Computed values

We ran r2SCAN-L on the Ba-Sr-Ca compound BaSr2Ca3 (space group P4/mmm) and found that its DOS within ~0.4 eV of EF is 1.500 states/eV per atom.
When the Ta-Pt-In compound TaPt12In3 (space group P4/mmm) is calculated with BEEF-vdW, the DOS within ~0.4 eV of EF is 0.520 states/eV per atom.
When a neutral Hg-on-Zn antisite (site 3 of 3) in Hg3Zn3S2Se4 (space group P3m1) (48-atom cell, from the pure elements) is calculated with PBEsol, the energy of formation is 1.03 eV.
When a neutral Sc-site vacancy (site 4 of 4) in ordered Sc0.875Al0.125N (space group Pmmm) (32-atom cell) is calculated with r2SCAN, the average outward relaxation of the first-neighbor shell around the defect is 0.156 Å and the maximum host-atom displacement is 0.203 Å.
We ran HSE06 on the (100) surface plane of niobium copper silicide Nb2CuSi2 (space group Immm) (12.8 Å film) and found that its DOS within ~0.2 eV of EF is 0.303 states/eV per atom.
When a neutral Ga interstitial in Ga5N4P (space group R3m) (30-atom cell, from the pure elements) is calculated with r2SCAN, the energy of formation is 4.62 eV.
We ran PET-OMat-S (machine-learned potential) on the cesium palladium bromide CsPdBr3 (space group C2/m) and found that its lowest ω_opt(Γ) (< 0 if imaginary) is 17.69 cm^-1.
When the (001) surface plane of protactinium chloride PaCl4 (space group I4_1/amd) (9.4 Å film) is calculated with r2SCAN, the maximum site-projected spin moment is 1.072 μ_B.
When the (11-20) surface plane of Ca-Hg-Sn compound CaHgSn (space group P6_3mc) (9.6 Å film) is calculated with PBEsol, the valence band maximum below the vacuum level is 3.29 eV.
We ran HSE06 on a neutral In-on-La antisite in LaInPo2 (space group Amm2) (24-atom cell) and found that its theoretical largest energy gap near the Fermi level is 0.257 eV and its theoretical gap between the highest occupied and lowest unoccupied levels is 0.000 eV.
We ran PBEsol on N substituting for S (site 2 of 3) in Pb6S5Se (space group P-3m1) (1 in 15) and found that its theoretical gap between the highest occupied and lowest unoccupied levels is 0.000 eV.
When the (10-10) surface plane of Pd-Ni-Cu compound PdNiCu2 (space group R-3m) (6.0 Å film) is calculated with WC (remark: doubtful), the WF is 4.74 eV.
We ran PET-MAD-S 1.6 (machine-learned potential) on the gold indium antimonide Au4InSb (space group F-43m) and found that its highest zone-center phonon frequency of the computed cell is 195.9 cm^-1.
When ordered Zr4NiAl0.5Ga0.5 (space group P422) is calculated with N12, the V/N is 19.2 Å^3/atom.
We ran TM on the titanium molybdenum iridium silicide Ti2MoIr3Si3 (space group Amm2) and found that its DOS within ~0.4 eV of EF is 0.701 states/eV per atom.
We ran PET-OMat-S+D3(BJ) (machine-learned potential) on a 2D sheet of tungsten tin sulfide W4SnS10 (space group Cm) (2 layers) and found that its energy of cleavage is 0.49 J/m^2.
We ran PET-OMAD-S (machine-learned potential) on a neutral Ag-site vacancy (next to 9 Ag, 2 Ca and 1 Zn) in Ca-Ag-Zn compound CaAg11Zn (space group P-1) (26-atom cell, from the pure elements) and found that its energy of formation is 0.93 eV.
We ran HSE06 on Re substituting for Mo in molybdenum cobalt nickel silicide MoCoNi2Si5 (space group I-4m2) (1 in 5) and found that its substitution energy is 0.55 eV.
When the (110) surface plane of Ba-La compound BaLa3 (space group P4/mmm) (7.9 Å film) is calculated with vdW-DF-cx (remark: doubtful: it includes the strain energy of another functional's geometry), the surface energy is 0.89 J/m^2.
When the tantalum vanadium germanide Ta4VGe3 (space group I4/mcm) is calculated with r2SCAN, the theoretical bandgap energy is 0.00 eV.
When Sb substituting for Nb (3-fold site) in ordered NbWS3.5Te0.5 (space group P3m1) (16.7% Sb) is calculated with GFN1-xTB (tight binding) (remark: doubtful: it relaxed to a cell whose proportions differ from the given one's by over 8%), the DOS within ~0.4 eV of EF is 0.487 states/eV per atom.
We ran vdW-DF-cx on Hg substituting for Al in δ-LiAlO2 (1 in 10) (remark: doubtful: it includes the strain energy of another functional's geometry) and found that its substitution energy is 9.17 eV.
We ran mBEEF on the (100) surface of PtPd8Zn2 (space group C2/m) (6.7 Å film) (remark: doubtful: it includes the strain energy of another functional's geometry) and found that its surface energy is 1.59 J/m^2.
When As2Te3 (C2/m) is measured, the band gap is 1.0 eV (298 K). When β-As2Te3 (space group R-3m) is calculated with mBEEF, the theoretical largest energy gap near the Fermi level is 0.299 eV and the theoretical gap between the highest occupied and lowest unoccupied levels is 0.299 eV.
We ran AM05 on Ni substituting for Ga in D03 Fe3Ga (1 in 8) (remark: doubtful: it includes the strain energy of another functional's geometry) and found that its substitution energy is 0.89 eV.
When Si35C33O2 (space group P1) (middle pair) is calculated with CAM-B3LYP (remark: doubtful: the cells may differ in a second way, such as a distortion that only some of them made, so their differences needn't come from the stated change), the theoretical largest energy gap near the Fermi level is 2.652 eV and the theoretical gap between the highest occupied and lowest unoccupied levels is 2.652 eV.
When a neutral Co-site vacancy (11-fold site) in hafnium cobalt silicide Hf2Co12Si7 (space group P-6) (42-atom cell, from the pure elements) is calculated with optPBE-vdW (remark: doubtful: it includes the strain energy of another functional's geometry), the energy of formation is 1.11 eV.
When the (10-10) surface plane of anti-NiAs-type RhB (11.6 Å film) is calculated with LDA (remark: doubtful: it includes the strain energy of another functional's geometry), the surface energy is 2.90 J/m^2.
We ran PET-OMat-S (machine-learned potential) on the (11-20) surface plane of zirconium gallium carbide Zr2GaC (space group R3m) (8.2 Å film) and found that its surface energy is 1.69 J/m^2.
We ran PBEsol on the (100) surface plane of Cd2HgS2Se (space group Cmc2_1) (12.6 Å film) and found that its electron affinity χ is 4.67 eV.
We ran LDA on the Ti-Co-Al compound TiCo2Al3 (space group P4/mmm) and found that its theoretical bandgap energy is 0.00 eV.
When the (11-20) surface plane of yttrium selenide Y3Se2 (space group R-3m) (7.8 Å film) is calculated with optPBE-vdW, the WF is 3.17 eV.